First-principles data

Formula  System  Method  Remark  0/-1 CTL referenced to the VBM of amorphous Al$_2$O$_3$ [eV]
interstitial H near the interface of amorphous Al2O3 on amorphous SiO2  0.7 Å into the amorphous SiO2 from interface 1, bonded to 1 O at charge +1, bonded to 2 Al at charge -1  TASK  one site in one model; a metastable level in HSE06; its depth differs with its charge; the same calculation in HSE06 missed its lab check  1.18